* orthorhombic ordered Sc0.75Al0.25N (No. 65), +2% uniaxial deformation along [001], cell otherwise fixed: DFT (PBEsol) (remark: without LO-TO splitting) top zone-centre optical mode 676 cm⁻¹
* monoclinic Pb3C2Ge (No. 4): PET-MAD-S 1.6 (machine-learned potential) (remark: without LO-TO splitting) top zone-centre optical mode 477 cm⁻¹
* anduoite (RuAs2): WC (remark: without LO-TO splitting) top zone-centre optical mode 301 cm⁻¹
* orthorhombic AlInNAs (No. 25): DFT (PBEsol) (remark: without LO-TO splitting) top zone-centre optical mode 609 cm⁻¹
* hcp Mg (P63/mmc), +1.5% biaxial strain in the (10-10) plane: PET-OMAD-S (machine-learned potential) (remark: without LO-TO splitting) top zone-centre optical mode 237 cm⁻¹ [observed: unstrained Mg (hcp, P63/mmc): highest zone-centre phonon 7.23 THz, or 241 cm⁻¹ (290 K, Γ3+ mode, from force-constant fit to measured phonon data)]
* orthorhombic TaZrSi2 (No. 47): PET-MAD-S 1.6 (machine-learned potential) (remark: without LO-TO splitting) top zone-centre optical mode 400 cm⁻¹
* orthorhombic TiHfPb2O6 (No. 38): DFT (PBEsol) (remark: without LO-TO splitting) top zone-centre optical mode 792 cm⁻¹
* orthorhombic ordered Ta0.5Nb0.5Ni3 (No. 25): SevenNet-l3i5 (machine-learned potential) (remark: without LO-TO splitting) top zone-centre optical mode 249 cm⁻¹